DFT results

Within r2SCAN+D4, the (100) face of NaBeP in P4/nmm (film 13.1 angstroms in thickness) is found to have a calculated Eg of 1.8 eV.

Within HSE, a (001)-oriented slab of CdHfF6 (around 8 Å in thickness) is found to have a calculated Eg of 7.6 eV.

The (110) face of NaTl2AlF6 in Fm-3m (film 11.7 angstroms in thickness) was studied in HSEsol+SOC, where its calculated Eg equals 5.0 eV.

The (10-10) face of Mg2Ga in R32 (film 9.2 angstroms in thickness) was studied in HSE, where its calculated Eg equals 0.0 eV.

PbSiGe16C2 in Pm was studied in HSE, where its calculated Eg equals 0.0 eV.

Within r2SCAN+D3(BJ), a 2D slab of MgI2 (magnesium iodide) in R-3m (2-layer stack) is found to have a calculated Eg of 4.2 eV.

Within SOGGA, MgOsO4 in P2/c is found to have a calculated Eg of 0.0 eV.

Within HSE, the (010) face of In2Ga2STe5 in Cm (film 4.2 angstroms in thickness) is found to have a calculated Eg of 2.0 eV.